First-principles data

Calculations on MgS (P63mc, #186) with DFT (r2SCAN) yield a lattice constant a of 4.009 Å and a lattice constant c of 26.08 Å. With DFT (LDA), we obtain for In substituting for Na in NaSn5 (P-421m) (1 in 4) (remark: doubtful: it includes the strain energy of another functional's geometry) a substitution energy of 0.93 eV. Calculations on a (010)-oriented slab of Y3Sc2InN6 (~7 Å slab cut parallel to {110} of the tetragonal parent structure, with La occupying the outermost Y sites) with DFT-PBE yield an electron affinity of 1.64 eV. Calculations on a sheet of WMoO4 (Cm) (2 layers) with PBE+D3(BJ) yield a calculated band gap of 0.97 eV. Calculations on a sulfur substitutional on arsenic (site 2 of 2) in ordered GaP0.5As0.5 (R3m, #160) (sublattice concentration 1/8) with DFT (LDA) yield a lattice constant a of 3.897 Å, a mean distance from the doped site to its 4 nearest neighbours of 2.429 Å and a change in volume per atom of 0.426 %. Calculations on Hf substituting for Nb in TaNb2P3 (P-6m2) (1 in 8) with DFT-PBE yield a density of states within about 0.4 eV of the Fermi level of 0.338 states/eV per atom. Calculations on the (010) face of Cd2SiO4 (Pbam, #55) (d_slab = 14.6 Å) with HSE06+D4 yield an electron affinity of 4.07 eV. Calculations on the (11-20) face of ordered In0.5Ga0.5P (P3m1, #156) (d_slab = 4.0 Å) with revPBE yield an ionization potential of 5.60 eV. Calculations on the (11-20) face of TiAlO3 (R3c, #161) (d_slab = 7.4 Å) with DFT-PBEsol yield a work function of 3.84 eV. Calculations on Ta2NbSi6 (C222) with DFT-PBE yield a lowest optical phonon at the zone centre (negative if imaginary) of 111.7 cm⁻¹. Calculations on Ta2NbN3 (P-62m, #189) with DFT-PBE (remark: doubtful: it includes the strain energy of another functional's geometry) yield a formation energy of -1.30 eV/atom. Calculations on InGaAl2Sb4 (Cm) with HSE06@PBE yield a calculated smallest direct gap of 1.070 eV. Calculations on the (010) face of ordered MgS0.5Te0.5 (Cm, #8) (d_slab = 6.5 Å) with PW91 yield a calculated smallest direct gap of 2.427 eV. With DFT-PBEsol, we obtain for Cu4ZrPd3 (Im-3m) a formation energy of -0.16 eV/atom. With DFT-PBE, we obtain for neutral silicon on the germanium site in GeSi2N4 (P21/m, #11) (pure-element reservoirs, 28-atom supercell) (remark: doubtful: it includes the strain energy of another functional's geometry) a formation energy of -2.64 eV. With PBEsol+D3(BJ), we obtain for a 2D sheet of ordered GaTe0.5Se0.5 (P3m1, #156) (number of layers: 2) (remark: doubtful) an electron affinity of 4.31 eV.